Calculations on the reaction C2H6ClSi* + H2 → C2H7ClSi + H* at a full inhibitor layer of dichlorodimethylsilane (bound by SiMe2Cl2 + H* → SiC2H6Cl* + HCl; 2.8 per nm²) on amorphous SiO2 surface with an OH density of 4.1 nm⁻² (cell footprint 1.45 nm²) with HSE06-D3(BJ)//r2SCAN+rVV10 (remark: r2SCAN+rVV10 missed its lab check on layers' densities and losses; one patch of a glass that a learned potential made; the slab has a lower form) yield an activation barrier from the adsorbed state of 2.55 eV, a transition-state energy referenced to the reactants at infinite separation of 2.46 eV, a ΔE, separated reactants → adsorbed products of 0.89 eV, a reaction energy between isolated reactants and isolated products of 1.34 eV and a desorption energy E_des of the gas-phase product of 0.45 eV. Calculations on MoCl5 adsorbed on a full inhibitor layer of diethyl disulfide (bound by Et2S2 → 2 C2H5S*; 2.8 per nm²), less one molecule per cell, on TiN(100) (clean surface) (cell footprint 1.78 nm²) with r2SCAN+rVV10 (remark: the adsorbed precursor is ionized, so this holds only at about one per cell) yield a shortest distance from the molecule's Cl to the surface's Ti of 3.39 angstrom, a z-position of the precursor Mo relative to the top heavy atom of the undisturbed layer of 0.8 angstrom and a net charge of the adsorbed molecule by Bader charge analysis of -0.88 e. Calculations on H2 adsorbed on a full inhibitor layer of N,N-dimethylaniline (bound by PhNMe2 → C8H10N* + ½ H2; 1.9 per nm²) on pristine Ru(0001) (1.57 nm² supercell, gas pressure 10 Pa) with transition-state theory on optB88-vdW//r2SCAN+rVV10 (remark: r2SCAN+rVV10 missed its lab check on layers' densities and losses) yield a log10 of the equilibrium site occupancy (fraction of sites) by the intact molecule at 250 °C, neglecting reactions of -8.5. Calculations on the reaction O-H* + HfCp(NMe2)3 → O-Hf(C5H5)(NMe2)2* + HNMe2 (HfCp(NMe2)3 = (cyclopentadienyl)tris(dimethylamido)hafnium) at a full inhibitor layer of octylphosphonic acid (bound by OctPO3H2 + OH* → PC8H17O3* + H* + H2O; 5.0 per nm²), less one molecule per cell, on amorphous HfO2 surface with an OH density of 6.7 nm⁻² (1.19 nm² supercell, gas pressure 10 Pa) with transition-state theory on optB88-vdW//r2SCAN+rVV10 (remark: not checked against measurements; from a constrained structure, not a true saddle; one patch of a glass that a learned potential made; the reference layer relaxed to a lower form; with estimated vibrations) yield a log10 k_fwd (k_fwd in s⁻¹, adsorbed reactant) at 250 °C of -67.3. With transition-state theory on rev-vdW-DF2//r2SCAN+rVV10, we obtain for isopropoxodimethylaluminium adsorbed on a full inhibitor layer of aniline (bound by aniline → C6H6N* + ½ H2; 2.7 per nm²), less one molecule per cell, on bare W(110) (1.48 nm² cell, gas at 10 Pa) (remark: not checked against measurements; with estimated vibrations) a log10 of the equilibrium site occupancy (fraction of sites) by the intact molecule at 250 °C, neglecting reactions of 0.0. With optB88-vdW//r2SCAN+rVV10, we obtain for the reaction Ru(PhEt)(Et-chd) → RuC8H12* + C8H10* (Ru(PhEt)(Et-chd) = (1-ethyl-1,4-cyclohexadiene)(ethylbenzene)ruthenium) on pristine Cu(111) (cell footprint 1.48 nm²) (remark: not checked against measurements; a structure isn't fully relaxed) an annealed-surface reaction energy, separated reactants to adsorbed products of -1.53 eV.